{"compound": "(di-sec-butylamino)silane adsorbed on α-cristobalite SiO2(101) with 4.9 single silanols per nm²", "system": "intact molecule, surface coverage 0.61 nm^-2", "method": "ωB97M-V//r²SCAN+rVV10", "remark": "the same calculation in r2SCAN+rVV10 missed its lab check", "energy of adsorption, negative when adsorption is favorable [eV]": -0.79}
{"compound": "Si(OEt)4 adsorbed on Si(100)-(2×1), with one NH2 and one H on each dimer, and every NH2 on the same side of the row", "system": "intact molecule, surface coverage 0.85 nm^-2", "method": "rev-vdW-DF2//r²SCAN+rVV10", "remark": "not checked against measurements", "energy of adsorption, negative when adsorption is favorable [eV]": -0.71}
{"compound": "SF6 on fluorinated r-TiO2(110) with terminal and bridging F densities of 5.2 and 5.2 nm⁻²", "system": "intact molecule, surface coverage 0.87 nm^-2", "method": "RPBE-D3//r²SCAN+rVV10", "remark": "not checked against measurements; depends on the slab's thickness; the surface is metastable, as it has a lower form", "energy of adsorption, negative when adsorption is favorable [eV]": -0.19}
{"compound": "SiH4 bound to hydroxylated monoclinic HfO2(-111), areal OH densities: terminal 2.3/nm², bridging 2.3/nm²", "system": "intact molecule, surface coverage 0.76 nm^-2", "method": "rev-vdW-DF2//r²SCAN+rVV10", "remark": "not checked against measurements", "energy of adsorption, negative when adsorption is favorable [eV]": -0.28}
{"compound": "Mo(CH2CHCH2)Cp(CO)2 adsorbed on Mo(321)", "method": "rev-vdW-DF2", "remark": "this method missed its lab check; some starts fell apart, so it may be short-lived", "Ead (negative = bound) [eV]": -5.69, "E_form using solid Mo and CH4, H2O and H2 gases as references [eV]": 6.81}
{"compound": "Ti(OMe)4 adsorbed on amorphous Al2O3 with 7.2 OH per nm²", "system": "intact molecule, surface coverage 0.90 nm^-2", "method": "rev-vdW-DF2//r²SCAN+rVV10", "remark": "not checked against measurements; one small patch, and a learned potential made the glass; counts from the monomer, though the vapour can be largely dimers; the surface is metastable, as it has a lower form", "energy of adsorption, negative when adsorption is favorable [eV]": -1.67}
{"compound": "SiCl4 adsorbed on the Ru(0001) surface", "method": "rev-vdW-DF2", "remark": "this method missed its lab check", "Ead (negative = bound) [eV]": -0.60, "formation energy relative to HCl(g), SiH4(g) and H2(g) [eV]": -3.76}